hexagonal TlMo3Te3 (space group P63/m)
functional: HSE06
calculated band gap: 0.00 eV

tetragonal SrPdCuGa2 (space group P4/nmm)
functional: r2SCAN
remark: metallic, and in good metals electrons carry most of the heat
bulk over shear modulus: 2.65
longitudinal sound speed: 3.89 km/s
transverse sound speed: 1.95 km/s
mean sound speed: 2.19 km/s
Debye temperature: 244 K
minimum lattice thermal conductivity: 0.61 W/(m K)

monoclinic Ac2(CN2)Se2 (space group C2/m)
functional: r²SCAN+SOC
r2SCAN gap with the coupling: 3.16 eV

orthorhombic Ho4Ni13C4 (space group Cmmm)
functional: r2SCAN
reflectance (450 nm): 49 %
reflectance (550 nm): 52 %
reflectance (633 nm): 54 %
reflectance (650 nm): 54 %